Calculated properties

tetragonal Pd4Se(100) on polar orthorhombic ZrO2(210), fit 2 | r2SCAN+rVV10 | shortest distance across 2.08 Å | interface dipole 0.344 eV